Calculated properties

[HSE06 on r2SCAN geometries] additional gold atom in the amorphous La2O3 matrix, q = -1, EF = Eg/2 above the VBM, average of the lowest-energy sites of all cells (remark: not checked against measurements; a learned potential made the glass; the glass settled further in some cells): solution energy (against a free Au atom) = -1.35 eV
[DFT-r2SCAN] an extra Au atom in amorphous Hf41Si11N48, relaxed from the largest voids, mean over sites (remark: not checked against measurements; a learned potential made the glass): solution energy (against bulk Au) = -0.02 eV
[RPBE on r2SCAN geometries] VN (P-6m2), Os on V's site (remark: not checked against measurements): solution energy (against bulk Os and bulk V) = 3.63 eV
[DFT-r2SCAN] Ni2Al3 (P-3m1), F trapped at a vacancy of Al, the lowest of the inequivalent Al sites, F next to 2 Al, one Ni atom moved from its own site to a site of Al, including the vacancy's formation, F taken from HF with release of H2, removed Al referred to the pure element (remark: not checked against measurements): solution energy (without zero-point energy) = 2.68 eV, solution energy (with zero-point energy) = 2.62 eV
[DFT-r2SCAN] added nickel atom in amorphous SiOₓ at x = 1.75, q = +3, EF = Eg/2 above the VBM, average of the lowest-energy sites of all cells (remark: not checked against measurements; the glass is a bond-switching model; charge or spin leaves the guest in some cells; an electronic state is unsure): solution energy (against bulk Ni) = 8.78 eV, solution energy (against a free Ni atom) = 4.18 eV
[RPBE on rescaled r2SCAN geometries] iridium(IV) oxide (#136), P bound to the Ir vacancy, phosphorus absorbed from gaseous P2 at a site bordered by 6 O, counting the cost of creating the vacancy by moving one Ir to its elemental phase (remark: not checked against measurements): solution energy (without zero-point energy) = -2.05 eV, solution energy (with zero-point energy from r2SCAN) = -2.00 eV
[DFT-r2SCAN] niobium disilicide (#180), Re atom occupying a Nb lattice site (remark: not checked against measurements): solution energy (against bulk Re and bulk Nb) = 0.91 eV
[PBEsol on r2SCAN geometries] tungsten mononitride (#221), Re atom occupying a W lattice site (remark: not checked against measurements): solution energy (against bulk Re and bulk W) = 0.73 eV
[RPBE on r2SCAN geometries] hafnium(III) nitride (#225), Sb atom occupying a N lattice site (remark: not checked against measurements): solution energy (against bulk Sb and N2) = 9.25 eV
[DFT-r2SCAN] tantalum(III) nitride (#189), Mn atom occupying a Ta lattice site, most stable of the symmetry-inequivalent sites, chemical-potential limits from the pure elements or the onset of spontaneous vacancies, other compounds neglected (remark: not checked against measurements; may not be converged with the cell's size): solution energy (Ta-rich, Mn from bulk Mn) = 1.57 eV, solution energy (N-rich, Mn from bulk Mn) = -1.12 eV
[DFT-r2SCAN] zirconium(IV) carbide (#225), Bi atom occupying a C lattice site, Δμi ≤ 0 and vacancy E_f ≥ 0 as the only bounds on the rich limits, no limits from other compounds (remark: not checked against measurements): solution energy (Zr-rich, Bi from bulk Bi) = 5.65 eV, solution energy (C-rich, Bi from bulk Bi) = 6.80 eV
[DFT-r2SCAN] additional lanthanum atom in the amorphous GeO2 matrix, q = +2, EF = Eg/2 above the VBM, average of the lowest-energy sites of all cells (remark: not checked against measurements; a learned potential made the glass; an electronic state is unsure): solution energy (against bulk La) = -5.61 eV, solution energy (against a free La atom) = -9.53 eV
[PBEsol on r2SCAN geometries] additional molybdenum atom in the amorphous Al2SiO5 matrix, for q = 0, averaged over cells with only the lowest-energy site of each counted (remark: not checked against measurements; a learned potential made the glass; this method may prefer other sites): solution energy (against bulk Mo) = 4.26 eV, solution energy (against a free Mo atom) = -2.85 eV
[optB86b-vdW on r2SCAN geometries] IrSi (Pnma), Li on Si's site, rich limits set by the pure elements or spontaneous vacancies, ignoring other compounds (remark: not checked against measurements): solution energy (Ir-rich, Li from bulk Li) = 0.56 eV, solution energy (Si-rich, Li from bulk Li) = 1.86 eV
[r2SCAN+rVV10 on rescaled r2SCAN geometries] TiSi2 (Cmcm), I trapped at a vacancy of Si, the lowest of the inequivalent Si sites, I next to 4 Ti and 8 Si, including the vacancy's formation, I taken from HI with release of H2, removed Si referred to the pure element (remark: not checked against measurements): solution energy (without zero-point energy) = 4.11 eV, solution energy (with zero-point energy from r2SCAN) = 4.13 eV
[optB86b-vdW on r2SCAN geometries] RuTi (Pm-3m), Be on Ru's site, rich limits set by the pure elements or spontaneous vacancies, ignoring other compounds (remark: not checked against measurements): solution energy (Ru-rich, Be from bulk Be) = 1.48 eV, solution energy (Ti-rich, Be from bulk Be) = -0.04 eV
[optB86b-vdW on r2SCAN geometries] niobium diboride (#191), Mg interstitial (remark: not checked against measurements; it pushes an atom of B off its site): solution energy (against bulk Mg) = 9.42 eV
[optB86b-vdW on r2SCAN geometries] trimolybdenum silicide (#223), Al atom occupying a Mo lattice site, Δμi ≤ 0 and vacancy E_f ≥ 0 as the only bounds on the rich limits, no limits from other compounds (remark: not checked against measurements): solution energy (Mo-rich, Al from bulk Al) = 0.95 eV, solution energy (Si-rich, Al from bulk Al) = 0.54 eV
[DFT-r2SCAN] additional molybdenum atom in the amorphous Hf2Si2O5N2 matrix, q = +3, EF = Eg/2 above the VBM, average of the lowest-energy sites of all cells (remark: not checked against measurements; a learned potential made the glass): solution energy (against bulk Mo) = 2.32 eV, solution energy (against a free Mo atom) = -3.29 eV
[optB86b-vdW on r2SCAN geometries] divanadium nitride (#162), Ga interstitial (remark: not checked against measurements): solution energy (against bulk Ga) = 4.88 eV
[DFT-r2SCAN] TaC (Fm-3m), Os on Ta's site, rich limits set by the pure elements or spontaneous vacancies, ignoring other compounds (remark: not checked against measurements): solution energy (Ta-rich, Os from bulk Os) = 3.08 eV, solution energy (C-rich, Os from bulk Os) = 2.45 eV
[optB86b-vdW on r2SCAN geometries] niobium trialuminide (#139), Si atom occupying a Nb lattice site (remark: not checked against measurements): solution energy (against bulk Si and bulk Nb) = 3.82 eV
[PBEsol on r2SCAN geometries] Ta2C (P-3m1), Nb on Ta's site, rich limits set by the pure elements or spontaneous vacancies, ignoring other compounds (remark: not checked against measurements): solution energy (Ta-rich, Nb from bulk Nb) = 0.17 eV, solution energy (C-rich, Nb from bulk Nb) = -0.83 eV
[RPBE on rescaled r2SCAN geometries] TiAlN2 (#141), Cl bound to the Al vacancy, Cl coordinated by 6 N, 3 Ti and 1 Al, one Ti atom moved onto a site of Al, vacancy formation energy included, Cl referenced to Cl2 gas, removed Al referenced to elemental Al (remark: not checked against measurements): solution energy (without zero-point energy) = 6.68 eV, solution energy (with zero-point energy from r2SCAN) = 6.73 eV
[RPBE on r2SCAN geometries] molybdenum monocarbide (#187), Pt interstitial (remark: not checked against measurements; it pushes an atom of C off its site): solution energy (against bulk Pt) = 9.51 eV
[PBEsol on r2SCAN geometries] Al (Fm-3m), Ir on Al's site (remark: not checked against measurements): solution energy (against bulk Ir) = -1.79 eV
[DD-PBE0 on r2SCAN geometries] an extra Ni atom in amorphous sp²-bonded BN, charge +2, Fermi level at mid-gap, mean over cells' lowest sites (remark: not checked against measurements; the glass is a bond-switching model; the glass settled further in some cells): solution energy (against a free Ni atom) = -1.99 eV
[RPBE on r2SCAN geometries] zirconium(III) nitride (#225), Ge interstitial (remark: not checked against measurements; it pushes an atom of N off its site): solution energy (against bulk Ge) = 7.87 eV
[PBEsol on r2SCAN geometries] ScAl (Pm-3m), Fe on Al's site (remark: not checked against measurements): solution energy (against bulk Fe and bulk Al) = 0.54 eV
[DD-PBE0 on r2SCAN geometries] Ga_i in a-SiCN:H ([H] = 21 at.%), q = +3, EF = Eg/2 above the VBM, average of the lowest-energy sites of all cells (remark: not checked against measurements; the glass is a bond-switching model; the guest binds to a flaw of the glass in some cells; the glass settled further in some cells): solution energy (against a free Ga atom) = 0.49 eV
[RPBE on rescaled r2SCAN geometries] WC (P-6m2), F trapped at a vacancy of W, F next to 2 W and 6 C, including the vacancy's formation, F taken from F2 gas, removed W referred to the pure element (remark: not checked against measurements): solution energy (without zero-point energy) = 5.51 eV, solution energy (with zero-point energy from r2SCAN) = 5.57 eV
[HSE06 on r2SCAN geometries] additional germanium atom in the amorphous Si4O5N2 matrix, for q = 0, averaged over cells with only the lowest-energy site of each counted (remark: not checked against measurements; a learned potential made the glass): solution energy (against a free Ge atom) = -2.36 eV